First-principles data

Crystal & Symmetry & Method & Remark & Direction-averaged hole mass m$_{h}$ (harmonic mean) [m_e] \\
\hline
ordered HfGe$_{0.5}$Si$_{0.5}$O$_{4}$ & I$\bar{4}$, no. 82 & PBEsol & doubtful & 1.401 \\